Computed values

CoMoTa in P-4m2, #115, 2/2 superlattice / r²SCAN / bulk modulus B0 249 GPa
ordered Cr4In0.5Ga0.5 in P4/n, #85, 2/2 superlattice / PET-OMat-S (machine-learned potential) / bulk modulus B0 189 GPa